Simulation summary

[PBEsol on rescaled r2SCAN geometries] Al (space group Fm-3m), cleavage through a sheet of Te on Al sites in the (111) plane, 3.63 Te per nm² or 1 per 4 primitive cells of the plane, neutral cell, cut between atomic planes 2.30 Å apart (remark: the same calculation in r2SCAN missed its lab check; the guests' form in the crystal is probably only metastable): change in relaxed ideal work of fracture per Te atom (energy at the new surface minus that in the bulk, negative if embrittling) = -1.90 eV, relative change in relaxed cleavage energy compared with the pristine crystal = -55.6 %